DFT results

With r2SCAN+U, we obtain for monoclinic Tl2Mn3F8 in C2/m a shear modulus of elasticity of 10 GPa and an E-modulus of 27 GPa.